Simulation summary

compound & system & theory & smallest lanthanum–oxygen internuclear separation (central atom to ligand) [Å] & maximum centre-to-ligand La–O distance [Å] & smallest ∠(O–La–O) [degrees] & max. bond angle O-La-O [degrees] \\
\hline
gaseous La(OH)(OiPr)2 & name: hydroxodiisopropoxolanthanum & ωB97X-D3(BJ) & 2.186 & 2.195 & 112 & 117 \\